Calculated properties

formula & system & method & remark & result \\
\hline
hydroxylated monoclinic HfO$_2$($\bar{1}$11) surface (2.3 terminal OH/nm², 2.3 bridging OH/nm²) & Cl atom (bonded to Ta, and to Hf of the surface; Cl-Ta 2.48 Å, Cl-surface Hf 2.62 Å) of intact adsorbed TaCl5, adsorbate coverage of 0.76 per nm² & r2SCAN ΔSCF on r2SCAN+rVV10 geometries & not checked against measurements; a bond of the surface opens & Cl 2p3/2 binding energy shift with respect to the mean Cl bonded to Ta in the free TaCl$_5$ molecule (5 atoms) -1.74 eV; initial-state contribution to the Cl 2p3/2 core-level shift relative to Cl bonded to Ta in gaseous TaCl$_5$, a mean over 5 such atoms -0.66 eV; final-state part of the Cl 2p3/2 XPS binding-energy shift relative to Cl bonded to Ta in isolated TaCl$_5$, mean over 5 such atoms -1.08 eV \\
Ru(0001), with a quarter layer of O in hcp hollows (2×2) & Cl atom (bonded to Nb, and to 2 Ru of the surface) of intact adsorbed NbCl5, coverage 0.99 per nm² & PBEsol ΔSCF on r2SCAN+rVV10 geometries & not checked against measurements & ΔE$_B$(Cl 2p3/2) + Φ(adsorbate-free surface), relative to the average over 5 Cl bonded to Nb in gaseous NbCl$_5$ -1.67 eV \\
pristine ($\bar{1}$11) facet of m-ZrO$_2$ & Cl atom (bonded to Mo, and to Zr of the surface; Cl-Mo 2.59 Å, Cl-surface Zr 2.68 Å) of intact adsorbed MoOCl4, adsorbate coverage of 0.75 per nm² & r2SCAN ΔSCF on r2SCAN+rVV10 geometries & not checked against measurements; partly dissociated, with a bond stretched by over 18% & Cl 2p3/2 binding energy minus that of Cl bonded to Mo in gaseous MoOCl$_4$ -2.22 eV; initial-state component of the Cl 2p3/2 binding energy shift with respect to Cl bound to Mo in gaseous MoOCl$_4$ -1.28 eV; final-state relaxation contribution to the Cl 2p3/2 chemical shift from chlorine bonded to molybdenum in the free MoOCl$_4$ molecule -0.94 eV \\
clean Ir(111) & Cl atom (bonded to Ir of the surface; one of 4 alike) of intact adsorbed SnCl4, adsorbate coverage of 0.98 per nm² & r2SCAN ΔSCF on r2SCAN+rVV10 geometries & not checked against measurements; partly dissociated, with a bond stretched by over 18%; at best metastable, as a reacted form is lower & Cl 2p3/2 binding energy shift relative to Cl bonded to Sn in gas-phase SnCl$_4$ (work function of the adsorbate-free surface added) -3.25 eV; Cl 2p3/2 BE shift, initial-state part (adsorbate-free surface WF added, reference: Cl bonded to Sn in gas-phase SnCl$_4$) -0.32 eV; electronic relaxation part of the work-function-corrected chlorine 2p3/2 XPS shift vs. Cl attached to Sn in SnCl$_4$ vapour (Φ of the adsorbate-free surface added) -2.93 eV \\
low-cristobalite SiO$_2$ (101) facet terminated by single silanols at 4.9/nm² & Cl atom (bonded to W; one of 3 alike) of intact adsorbed WCl5, adsorbate coverage of 0.61 per nm² & HSE06 ΔSCF on r2SCAN+rVV10 geometries & not checked against measurements; less sure, as electrons probably drifted into a level that the hole pulls down & Cl 2p3/2 binding energy minus that of Cl bonded to H in gaseous HCl -2.76 eV \\